Calculated properties

The (110) surface plane of Rb2CdZn2O4 [#12] (slab thickness = 9.8 Å) was studied in HSE06 hybrid DFT, where its distance between the film's outermost nuclei equals 9.454 Å and its shortest distance between two atoms equals 1.843 Å.
Within DFT (PBEsol), the Cd_Ag defect in PtAgF4 [#69] (1 out of 4) is found to have a lattice constant a of 7.980 Å, a lattice constant b of 8.038 Å, a lattice constant c of 10.44 Å, a mean distance from the doped site to its 8 nearest neighbours of 2.343 Å and a change in volume per atom of -0.786 %.
Within DFT (PBEsol), the neutral V_Bi defect in Ca4Bi2Sb [#122] (28-atom supercell) is found to have a density of states within about 0.4 eV of the Fermi level of 0.369 states/eV per atom.
The Co_Ag defect in delafossite silver aluminum oxide [#166] (1 out of 7) was studied in r2SCAN meta-GGA, where its net spin moment of the cell equals 2.001 μB and its largest spin moment on one atom equals 2.018 μB.
Within HISS, the neutral Mg_Fe defect in Mg2FeGa3 [#194] (36-atom supercell) is found to have a density of states within about 0.4 eV of the Fermi level of 0.219 states/eV per atom, a spin polarisation near the Fermi level of -3.53 %, a net spin moment of the cell of 11.09 μB and a largest spin moment on one atom of 2.843 μB.
Within DFT (PBEsol), the neutral Ir_Sc defect (next to 6 Ag, 2 Ir and 6 Sc) in Sc6IrAg5 [#71] (24-atom supercell) is found to have a density of states within about 0.4 eV of the Fermi level of 0.699 states/eV per atom.
Ba2Sr6Au [#225] was studied in r2SCAN meta-GGA, where its density of states within about 0.4 eV of the Fermi level equals 1.141 states/eV per atom.
A sheet of WSSe [Pnnm] (2 layers) was studied in HSE06+D3, where its ionization energy equals 5.56 eV.